Simulation summary

- rhombohedral SnGe₃S₂Se₂ (R3m, rhombohedral): PET-OMat-S (machine-learned potential) Voigt–Reuss–Hill shear modulus 19.36 GPa, Hill-averaged Young's modulus 48.85 GPa, C11 77.26 GPa, C12 21.75 GPa, C13 26.08 GPa, C33 32.38 GPa
- hexagonal Ca₂Pd₆Ge₃ (P6̄2m, hexagonal): PET-OMAD-S (machine-learned potential) Voigt–Reuss–Hill shear modulus 32.66 GPa, Hill-averaged Young's modulus 88.88 GPa, C11 139.5 GPa, C12 91.62 GPa, C13 83.81 GPa, C33 161.5 GPa
- monoclinic Mn₂Fe₃Co₂ (C2/m, monoclinic): MEAM (force field) Voigt–Reuss–Hill shear modulus 56.90 GPa, Hill-averaged Young's modulus 154.2 GPa, isotropic Poisson ratio (VRH) 0.355, longitudinal sound speed in the polycrystalline material 5.618 km/s, polycrystalline shear wave velocity 2.660 km/s, θ_D from elastic constants 392.9 K
- monoclinic Cs₆K₄AgAuBi₄ (C2/m, monoclinic): PET-MAD-S 1.6 (machine-learned potential) Voigt–Reuss–Hill shear modulus 6.33 GPa, Hill-averaged Young's modulus 16.49 GPa, maximum phonon frequency at Γ (simulation cell) 162.7 1/cm, alloy formation enthalpy from the R3̄m parent compounds Cs₃K₂AuBi₂ and Cs₃K₂AgBi₂ -0.185 meV per atom, isotropic Poisson ratio (VRH) 0.303, longitudinal sound speed in the polycrystalline material 2.099 km/s
- rhombohedral Pt₆Al₃In₅Si (R3, rhombohedral): MACE-MPA-0 (machine-learned potential) Voigt–Reuss–Hill shear modulus 29.20 GPa, Hill-averaged Young's modulus 80.29 GPa, maximum phonon frequency at Γ (simulation cell) 292.2 1/cm, alloy formation enthalpy from the R3̄ parent compounds Pt₆In₈Si and Pt₆Al₈Si 71.19 meV per atom, isotropic Poisson ratio (VRH) 0.375, longitudinal sound speed in the polycrystalline material 3.642 km/s
- rhombohedral CuRh₅Al₉ (R3, rhombohedral): PET-OMat-S (machine-learned potential) Voigt–Reuss–Hill shear modulus 55.28 GPa, Hill-averaged Young's modulus 145.6 GPa, maximum phonon frequency at Γ (simulation cell) 373.5 1/cm, alloy formation enthalpy from the P3̄m1 parent compounds Cu₂Al₃ and Rh₂Al₃ -36.71 meV per atom, isotropic Poisson ratio (VRH) 0.317, longitudinal sound speed in the polycrystalline material 5.942 km/s
- rhombohedral RbTlI₂ (R3̄m, rhombohedral): r2SCAN Voigt–Reuss–Hill shear modulus 5.82 GPa, Hill-averaged Young's modulus 15.28 GPa, C11 21.00 GPa, C12 7.63 GPa, C13 11.73 GPa, C33 17.51 GPa
- rhombohedral Pb₃Sn₂S₂Se₃ (R3m, rhombohedral): PET-MAD-S 1.6 (machine-learned potential) Voigt–Reuss–Hill shear modulus 24.75 GPa, Hill-averaged Young's modulus 63.92 GPa, C11 82.72 GPa, C12 29.81 GPa, C13 40.85 GPa, C33 70.65 GPa
- tetragonal ordered Ta₀.₅Nb₀.₅C (I4₁/amd, tetragonal): PET-OMAD-S (machine-learned potential) Voigt–Reuss–Hill shear modulus 142.2 GPa, Hill-averaged Young's modulus 366.6 GPa, C11 602.2 GPa, C12 135.2 GPa, C13 133.1 GPa, C33 597.3 GPa
- monoclinic Y₂Au₂ZnHg₂ (Cm, monoclinic): PET-MAD-S 1.6 (machine-learned potential) Voigt–Reuss–Hill shear modulus 25.25 GPa, Hill-averaged Young's modulus 68.61 GPa, maximum phonon frequency at Γ (simulation cell) 179.2 1/cm, alloy formation enthalpy from the C2/m parent compounds Y₂Au₂Zn₃ and Y₂Au₂Hg₃ 0.375 meV per atom, isotropic Poisson ratio (VRH) 0.358, longitudinal sound speed in the polycrystalline material 3.172 km/s
- hexagonal ScTi₂Zn₆ (P6/mmm, hexagonal): PET-MAD-S 1.6 (machine-learned potential) Voigt–Reuss–Hill shear modulus 52.25 GPa, Hill-averaged Young's modulus 130.9 GPa, C11 184.6 GPa, C12 46.96 GPa, C13 56.16 GPa, C33 119.5 GPa
- monoclinic MgCdZn₄S₆ (Cm, monoclinic): r2SCAN Voigt–Reuss–Hill shear modulus 28.67 GPa, Hill-averaged Young's modulus 75.98 GPa, maximum phonon frequency at Γ (simulation cell) 346.7 1/cm, isotropic Poisson ratio (VRH) 0.325, longitudinal sound speed in the polycrystalline material 5.316 km/s, polycrystalline shear wave velocity 2.705 km/s
- orthorhombic AtCl₃ (Cmc2₁, orthorhombic): rVV10 Voigt–Reuss–Hill shear modulus 5.02 GPa, Hill-averaged Young's modulus 13.54 GPa, isotropic Poisson ratio (VRH) 0.349
- monoclinic MgCdZn₄O₆ (C2/m, monoclinic): MACE-MPA-0 (machine-learned potential) Voigt–Reuss–Hill shear modulus 57.77 GPa, Hill-averaged Young's modulus 153.5 GPa, isotropic Poisson ratio (VRH) 0.328, longitudinal sound speed in the polycrystalline material 5.941 km/s, polycrystalline shear wave velocity 3.005 km/s, θ_D from elastic constants 455.3 K
- chalcopyrite CuGaSe₂ (I4̄2d, tetragonal): HSE06 Voigt–Reuss–Hill shear modulus 31.09 GPa, Hill-averaged Young's modulus 80.50 GPa, C11 90.03 GPa, C12 50.68 GPa, C13 53.39 GPa, C33 93.48 GPa
- monoclinic Sn₃Se₃S (P2₁/m, monoclinic): rVV10 Voigt–Reuss–Hill shear modulus 14.29 GPa, Hill-averaged Young's modulus 37.54 GPa, isotropic Poisson ratio (VRH) 0.313
- Cd2Zn2S3Se (Cm): Stillinger-Weber (force field) Voigt–Reuss–Hill shear modulus 36.24 GPa, Hill-averaged Young's modulus 92.56 GPa, maximum phonon frequency at Γ (simulation cell) 434.6 1/cm, isotropic Poisson ratio (VRH) 0.277, longitudinal sound speed in the polycrystalline material 4.957 km/s, polycrystalline shear wave velocity 2.753 km/s
- Fe6Co4PtNi (P4mm): SevenNet-0 (machine-learned potential) (remark: doubtful: it relaxed to a cell whose proportions differ from the given one's by over 8%) Voigt–Reuss–Hill shear modulus 47.90 GPa, Hill-averaged Young's modulus 125.5 GPa, C11 153.5 GPa, C12 54.58 GPa, C13 112.0 GPa, C33 185.0 GPa
- BaSrW2O8 (I-4): PET-OMat-S (machine-learned potential) Voigt–Reuss–Hill shear modulus 25.04 GPa, Hill-averaged Young's modulus 65.58 GPa, maximum phonon frequency at Γ (simulation cell) 868.3 1/cm, alloy formation enthalpy from the I41/a parent compounds BaWO₄ and SrWO₄ 9.810 meV per atom, isotropic Poisson ratio (VRH) 0.309, longitudinal sound speed in the polycrystalline material 3.878 km/s
- trigonal Sr₃SSe₂ (P3̄m1, trigonal): PET-OMat-S+D3(BJ) (machine-learned potential) Voigt–Reuss–Hill shear modulus 30.41 GPa, Hill-averaged Young's modulus 74.74 GPa, C11 83.63 GPa, C12 22.41 GPa, C13 31.35 GPa, C33 75.92 GPa
- triclinic CuTa₂O₆ (P1̄, triclinic): PBEsol (remark: not the ground state) Voigt–Reuss–Hill shear modulus 54.54 GPa, Hill-averaged Young's modulus 139.9 GPa, maximum site-projected spin moment 0.620 Bohr magnetons, isotropic Poisson ratio (VRH) 0.282, longitudinal sound speed in the polycrystalline material 4.817 km/s, polycrystalline shear wave velocity 2.652 km/s
- orthorhombic CoPSe (Pca2₁, orthorhombic): PBEsol Voigt–Reuss–Hill shear modulus 119.6 GPa, Hill-averaged Young's modulus 287.0 GPa, isotropic Poisson ratio (VRH) 0.200, longitudinal sound speed in the polycrystalline material 6.918 km/s, polycrystalline shear wave velocity 4.238 km/s
- rhombohedral Sc₂VAlO₆ (R3, rhombohedral): SevenNet-0 (machine-learned potential) Voigt–Reuss–Hill shear modulus 56.50 GPa, Hill-averaged Young's modulus 152.7 GPa, C11 280.6 GPa, C12 159.7 GPa, C13 115.4 GPa, C33 220.4 GPa
- hexagonal Zr₃Pt₂AuAl₃ (P6̄2m, hexagonal): PET-MAD-S 1.6 (machine-learned potential) (remark: doubtful: it relaxed to a cell whose proportions differ from the given one's by over 8%) Voigt–Reuss–Hill shear modulus 51.74 GPa, Hill-averaged Young's modulus 139.1 GPa, C11 237.4 GPa, C12 85.48 GPa, C13 139.8 GPa, C33 150.4 GPa
- triclinic AlGa₄N₃As₂ (P1, triclinic): PET-OMat-S+D3(BJ) (machine-learned potential) Voigt–Reuss–Hill shear modulus 69.89 GPa, Hill-averaged Young's modulus 174.4 GPa, maximum phonon frequency at Γ (simulation cell) 609.9 1/cm, alloy formation enthalpy from the C2 parent compounds Al₅N₃As₂ and Ga₅N₃As₂ -19.53 meV per atom, isotropic Poisson ratio (VRH) 0.248, Vickers hardness H_V from an empirical formula 10.55 GPa
- LaAuGa2Al4 (P4/mmm): MACE-MPA-0 (machine-learned potential) Voigt–Reuss–Hill shear modulus 45.62 GPa, Hill-averaged Young's modulus 116.9 GPa, C11 142.6 GPa, C12 46.30 GPa, C13 73.31 GPa, C33 135.1 GPa
- monoclinic In₂SnGeTe₄ (P2/m, monoclinic): SevenNet-l3i5 (machine-learned potential) Voigt–Reuss–Hill shear modulus 19.69 GPa, Hill-averaged Young's modulus 50.58 GPa, isotropic Poisson ratio (VRH) 0.284
- monoclinic Pt₂Co₃Ni₂Al₇ (P2/m, monoclinic): SevenNet-l3i5 (machine-learned potential) Voigt–Reuss–Hill shear modulus 39.91 GPa, Hill-averaged Young's modulus 111.4 GPa, maximum phonon frequency at Γ (simulation cell) 394.1 1/cm, alloy formation enthalpy from the P2/m parent compounds Pt₂Ni₅Al₇ and Pt₂Co₅Al₇ -6.423 meV per atom, isotropic Poisson ratio (VRH) 0.396, longitudinal sound speed in the polycrystalline material 5.314 km/s
- monoclinic Mg₄Al₃GaS₁₀ (Cm, monoclinic): MACE-MPA-0+D3(BJ) (machine-learned potential) Voigt–Reuss–Hill shear modulus 27.23 GPa, Hill-averaged Young's modulus 69.19 GPa, maximum phonon frequency at Γ (simulation cell) 571.7 1/cm, alloy formation enthalpy from the P3̄m1 parent compounds Mg₂Ga₂S₅ and Mg₂Al₂S₅ -2.213 meV per atom, isotropic Poisson ratio (VRH) 0.270
- orthorhombic Mg₄PbSe₅ (Imm2, orthorhombic): MACE-MPA-0 (machine-learned potential) Voigt–Reuss–Hill shear modulus 9.76 GPa, Hill-averaged Young's modulus 27.07 GPa, isotropic Poisson ratio (VRH) 0.387
- tetragonal Ti₂Al₃ (P4/m, tetragonal): PET-OMat-S (machine-learned potential) Voigt–Reuss–Hill shear modulus 70.58 GPa, Hill-averaged Young's modulus 173.2 GPa, C11 183.1 GPa, C12 51.63 GPa, C13 82.22 GPa, C33 152.7 GPa
- tetragonal Ca₃PBr₂Cl (P4/mmm, tetragonal): PET-OMAD-S (machine-learned potential) Voigt–Reuss–Hill shear modulus 26.78 GPa, Hill-averaged Young's modulus 65.07 GPa, maximum phonon frequency at Γ (simulation cell) 248.5 1/cm, alloy formation enthalpy from the Pm3̄m parent compounds Ca₃PBr₃ and Ca₃PCl₃ 4.673 meV per atom, isotropic Poisson ratio (VRH) 0.215, longitudinal sound speed in the polycrystalline material 4.927 km/s